With r2SCAN, we obtain for non-crystalline Ge15Sb20Se65 (at.%) (remark: a learned potential made the glass) an εs of 15.5. With r2SCAN, we obtain for non-crystalline W35Ni25B15P25 (at.%) (remark: a learned potential made the glass) a density (d) of 11.55 g/cm^3, an average coordination number of 10.3, an average bond length of 2.531 Å and a per-atom formation energy of -0.106 eV per atom.